Computed values

Within optB88-vdW//rev-vdW-DF2, the reaction cyclo[C(C(CH2)(CH3))CHCHC(CH3)CHCH]* → cyclo[C(C(CH)(CH3))CHCHC(CH3)CHCH]* + H* on Ru(0001) (remark: not checked against measurements) is found to have a reaction energy (each species adsorbed separately) of -0.15 eV.